Simulation summary

According to PBE+SOC, rhombohedral TaNbFe4In2 (space group R-3m) (+2.4% equibiaxial strain in (0001), other strain components zero) (remark: doubtful) has a density of states within about 0.2 eV of the Fermi energy of 0.231 states/eV per atom.

According to GW (G0W0@LDA), cubic calcium hafnate (P = 4 GPa) has a computed band gap of 5.40 eV.

According to MACE-MPA-0+D3(BJ) (machine-learned potential), CaMg2As2 (space group P-3m1) has a bulk modulus B0 of 59 GPa.

According to SevenNet-0+D3(BJ) (machine-learned potential), rhombohedral InSb3Se2Te4 (space group R3m) has an average volume per atom of 29.2 Å^3/atom.

According to PBE, tetragonal ZrS2 (zirconium disulfide) (space group P42/nmc) has a volumetric mass density of 4.130 g/cm³, a ⟨dNN⟩ of 2.555 Å, a unit cell dimension a of 4.417 Å, a c of 6.404 Å and a mean bond length between the S site and its 2 nearest neighbours of 2.555 Å. When ZrS2 (phase not stated) is measured, the density is 3.87 g/cm³ (hexagonal).

At the PBEsol level, orthorhombic ordered Cs0.5K0.5Cl (space group Cmcm) (constrained to the CsAgCl2 lattice) shows a ⟨dNN⟩ of 2.886 Å and a mean bond length between the K site and its 5 nearest neighbours of 2.808 Å.

At the PBE level, Ca2HfSnO6 (space group Amm2) shows an average volume per atom of 13.9 Å^3/atom.

At the MACE-MPA-0 (machine-learned potential) level, rhombohedral GaAlO3 (space group R-3) ((0001)-plane biaxial strain: +0.75%) shows a total energy per atom referenced to zero strain of 1.577 meV per atom and a mean in-plane stress σ∥ (positive = tensile) of 3.575 GPa.

At the PBE level, In2GaAlAs4 (space group Cm) shows a ΔEf of -0.30 eV/atom.

At the PBE level, Hf2Sn2PI (space group P4mm) shows an average volume per atom of 22.8 Å^3/atom.

According to LDA, rhombohedral ordered Sn0.5Ge0.5Se (space group R-3m) (uniaxial [1-100] strain of -0.75%) has an average volume per atom of 24.0 Å^3/atom.

At the SevenNet-0 (machine-learned potential) level, cubic perovskite PbMoO3 (space group Pm-3m) shows a single-crystal elastic constant C11 of 129.7 GPa, a single-crystal elastic constant C12 of 168.5 GPa and a single-crystal elastic constant C44 of 25.57 GPa.

At the PBE level, hexagonal CaFCl (space group P63/mmc) ((11-20)-plane biaxial strain: +1%) shows an εzz (z normal to the (11-20) plane) of -1.017 %.

At the PBE+D3(BJ) level, monoclinic ordered W0.5Mo0.5Se2 (space group P21/m) shows a smallest first-neighbour distance of molybdenum of 2.507 Å and a d_max from Mo to its first coordination shell of 2.798 Å.

At the PBE level, rhombohedral ordered RuSn0.75Si0.25 (space group R3) shows a volumetric mass density of 9.858 g/cm³, a ⟨dNN⟩ of 2.533 Å, a unit cell dimension a of 7.327 Å, a c of 8.571 Å and a mean bond length between the Sn site and its 13 nearest neighbours of 2.948 Å.

According to PBEsol, Ba2InNbO6 (space group P4/mmm) (+3% biaxial strain in the (001) plane) (remark: doubtful: the gap is so narrow that the bands may be inverted) has a CBM effective mass of 0.47 m₀.

At the optB88-vdW level, Ti3HfCN3 (space group R3m) (+4.5% biaxial strain in the (0001) plane) shows a density of states within about 0.2 eV of the Fermi energy of 0.392 states/eV per atom.

At the r2SCAN level, tetragonal Rb2SiBrI5 (space group I4mm) shows a CBM effective mass of 0.31 m₀.

At the HSE06@PBE level, orthorhombic KAuO2 (potassium aurate) (space group Cmcm) (uniaxial [001] strain of +2%) shows a computed Eg (direct) of 3.466 eV.

At the PBEsol level, hexagonal In2GaAlO6 (space group P-6m2) ((11-20)-plane biaxial strain: -1%) shows an εzz (z normal to the (11-20) plane) of 1.039 %.

According to PBEsol, tetragonal CaFe2As2 (Ca122) (space group I4/mmm) (constrained to the BaFe2As2 lattice) has a density of states within about 0.2 eV of the Fermi energy of 0.873 states/eV per atom, a spin polarisation near the Fermi level of -32.72 % and a maximum site-projected spin moment of 2.622 μ_B. When unstrained CaFe2As2 (I4/mmm) is measured, the ordered moment is 0.8 μB (for Fe).

At the PBE+D3(BJ) level, ReWS3Se (space group P3m1) shows a density of states within about 0.2 eV of the Fermi energy of 0.407 states/eV per atom.

At the r2SCAN level, monoclinic CaNi4O7 (space group C2/c) shows a magnetic moment of 0.00 μB per atom.

At the r2SCAN level, WSe3 (space group P-421m) (remark: doubtful: it includes the strain energy of another functional's geometry) shows a ΔEf of -0.07 eV/atom.